| Formula | Symmetry | Case | Method | Theoretical minimum direct energy gap [eV] |
|---|---|---|---|---|
| In3Ga5TeSe7 | Cm | +2.4% biaxial strain in (100), no Poisson relaxation | HSE06@PBE | 0.596 |